Computed values

At the PBE level, cubic perovskite CsHgCl$_3$ (under uniaxial strain of +1.5% in the [110] direction, other dimensions fixed) shows a mean nearest-neighbor separation of 2.932 Å, a minimum first-shell distance around Hg of 2.700 Å and a longest Hg bond length in the first coordination shell of 2.721 Å.